Simulation summary

Q: What does GAM give for ZnAlGaSe4 (Imma, no. 74)?
A: The shear modulus (Hill average) is 24.97 GPa, the Young's modulus (Hill average) is 64.76 GPa, the highest zone-centre vibration of the computed cell is 306.5 cm⁻¹, the energy of mixing from ZnGa2Se4 and ZnAl2Se4 in the Fd-3m structure is 2.524 meV/atom, the Poisson's ratio (Hill average) is 0.296 and the longitudinal speed of sound in a polycrystal is 4.204 km/s.

Q: What does hybrid DFT (HSE06) give for selenium on the indium site (Se_In) in rock salt indium nitride (Fm-3m, no. 225) (sublattice concentration 1/16)?
A: The calculated widest gap near the Fermi level is 0.782 eV and the calculated gap between filled and empty levels is 0.000 eV.
Experiment gives undoped InN (wurtzite, P63mc) a band gap of 0.69 eV (0 K).

Q: What does DFT (r2SCAN) give for the (001) surface plane of tetratantalum hafnium pentacarbide (I4/m, no. 87) (slab thickness = 8.9 Å)?
A: The mean distance to the nearest neighbour is 2.146 Å, the distance between the film's outermost nuclei is 6.834 Å and the shortest distance between two atoms is 2.045 Å.

Task: estimate the DFT-PBEsol result for Tl3SbAs2Te6 (C2/m, no. 12) (remark: doubtful: it relaxed to a cell whose proportions differ from the given one's by over 8%).
Answer: volume 30.4 Å³/atom

Task: estimate the DFT (r2SCAN) result for the (110) surface plane of YScIrNi (F-43m, no. 216) (slab thickness = 9.2 Å).
Answer: calculated band gap 0.00 eV

Task: estimate the DFT (r2SCAN) result for Nb5In (P4/mmm, no. 123).
Answer: lattice constant a 3.418 Å, lattice constant c 9.550 Å, density 8.622 g/cm³, mean distance to the nearest neighbour 2.857 Å and shortest distance between two atoms 2.819 Å

Q: What does HSEsol give for Ru7CuAl6 (P4/mmm)?
A: The density of states within about 0.4 eV of the Fermi level is 0.669 states/eV per atom.

Task: estimate the rVV10 result for lutetium on the yttrium site (Lu_Y) in YSnSe2O (Cmme, no. 67) (sublattice concentration 1/6).
Answer: density of states within about 0.4 eV of the Fermi level 0.221 states/eV per atom

Task: estimate the BEEF-vdW result for Ti8Ge4AlSnPb2 (C2/m) (remark: doubtful: it includes the strain energy of another functional's geometry).
Answer: formation energy -0.15 eV/atom

Q: What does vdW-DF3-opt2 give for AuCuInSn3 (P3m1, no. 156)?
A: The density of states within about 0.4 eV of the Fermi level is 0.395 states/eV per atom.

Task: estimate the DFT (r2SCAN) result for a (100) film of Ba3Al2Sn2 (about 11 Å thick, with cadmium in place of the outermost aluminum).
Answer: density of states within about 0.2 eV of the Fermi level 0.826 states/eV per atom

Q: What does hybrid DFT (HSE06) give for a neutral carbon interstitial (C_i) in MgNi (P63/mmc, no. 194) (36 atoms/cell)?
A: The density of states within about 0.4 eV of the Fermi level is 0.394 states/eV per atom.

Q: What does DFT (r2SCAN) give for tungsten on the niobium site (W_Nb) (site 5 of 7) in HfNb7C6Si2 (P3m1, no. 156) (3.57% W doping) (remark: doubtful: a reported test of magnetic order or of stability may not show what is said of it)?
A: The density of states within about 0.4 eV of the Fermi level is 0.371 states/eV per atom.

Q: What does DD-r²SCANH give for ordered BTe0.25Se0.75S (P1, no. 1)?
A: The calculated band gap is 3.19 eV.

Task: estimate the DFT (r2SCAN) result for PdAu3In2 (C2/m, no. 12).
Answer: density of states within about 0.4 eV of the Fermi level 0.297 states/eV per atom

Task: estimate the rVV10 result for the (001) surface of CrAl12 (Im-3) (11.2 Å film).
Answer: density of states within about 0.2 eV of the Fermi level 0.479 states/eV per atom

Q: What does DFT (r2SCAN) give for CaNiPN (P4/nmm)?
A: The formation energy is -1.10 eV/atom.

Task: estimate the DFT (LDA) result for gallium on the titanium site (Ga_Ti) in cubic Laves phase TiCo2 (sublattice concentration 1/8) (remark: doubtful: it includes the strain energy of another functional's geometry).
Answer: substitution energy 0.52 eV

Q: What does hybrid DFT (HSE06) give for the (110) surface plane of YTaIr2Sb2 (Pmn21, no. 31) (slab thickness = 12.0 Å) (remark: doubtful: it includes the strain energy of another functional's geometry)?
A: The surface energy is 1.92 J/m2.

Q: What does hybrid DFT (HSE06) give for Hf4In2BN (P-3m1, no. 164)?
A: The calculated band gap is 0.00 eV.

Task: estimate the PET-MAD-S 1.6 (machine-learned potential) result for HgZnSe2 (Cm).
Answer: shear modulus (Hill average) 20.57 GPa, Young's modulus (Hill average) 54.66 GPa, Poisson's ratio (Hill average) 0.329, longitudinal speed of sound in a polycrystal 3.449 km/s, transverse speed of sound in a polycrystal 1.742 km/s and elastic Debye temperature 196.4 K

Task: estimate the DFT (r2SCAN) result for β-yttrium pyrosilicate (C2/m, no. 12).
Answer: calculated widest gap near the Fermi level 5.454 eV and calculated gap between filled and empty levels 5.454 eV

Q: What does DFT-PBEsol give for phosphorus on the sulfur site (P_S) (site 1 of 2) in ordered Hf0.75Zr0.25S0.5Se1.5 (P3m1, no. 156) (sublattice concentration 1/8) (remark: doubtful: it includes the strain energy of another functional's geometry)?
A: The substitution energy is 2.36 eV.

Q: What does DFT-PBEsol give for the (10-10) surface plane of MnCoGe (P-62m, no. 189) (slab thickness = 15.8 Å)?
A: The surface energy is 2.24 J/m2.

Task: estimate the DFT-PBEsol result for a neutral missing germanium atom (V_Ge) (site 3 of 3) in Mo2Ge3 (C2/m, no. 12) (Mo-rich limit, 30-atom supercell).
Answer: formation energy 2.77 eV

Task: estimate the hybrid DFT (HSE06) result for the (100) surface plane of Cd2HgS2Se (Cmc21, no. 36) (slab thickness = 18.9 Å).
Answer: mean distance to the nearest neighbour 2.536 Å, distance between the film's outermost nuclei 17.25 Å and shortest distance between two atoms 2.453 Å

Q: What does DFT (LDA) give for HfV3N4 (Pm-3m, no. 221) (remark: doubtful: it includes the strain energy of another functional's geometry)?
A: The formation energy is -1.50 eV/atom.

Q: What does DFT (r2SCAN) give for a sheet of W2SnTeS3Se2 (remark: doubtful)?
A: The density of states within about 0.4 eV of the Fermi level is 0.245 states/eV per atom and the energy of mixing from W2SnS4Se2 and W2SnTe4Se2 as such sheets is -9.861 meV/atom.

Task: estimate the DFT (r2SCAN) result for neutral antisite molybdenum on the tungsten sublattice (Mo_W) in WMo2Ru3 (P-6m2, no. 187) (54 atoms/cell).
Answer: mean outward shift of the defect site's first shell of neighbours -0.001 Å and largest shift of a host atom 0.004 Å

Q: What does r²SCAN+D3(BJ)-ATM give for the (001) surface plane of roterbärite (CuPdBiSe3) (slab thickness = 20.0 Å)?
A: The ionization potential is 5.22 eV.

Task: estimate the DFT (LDA) result for BaMgBiH (P3m1, no. 156).
Answer: electron effective mass 0.25 m_e

Q: What does PBEsol+D3 give for ordered MgGeP0.5Sb0.5As (C2, no. 5)?
A: The hole mass (harmonic mean over directions) is 0.139 m_e and the energy of mixing from Mg2Ge2PAs3 and Mg2Ge2PSb3 in the C2 structure is 3.398 meV/atom.